First-principles data

DFT-HSE06 gives Zn3MnTe4 [P-42m, No. 111] (biaxial ε∥ = +0.8%, (110) plane) a theoretical energy gap of 2.16 eV.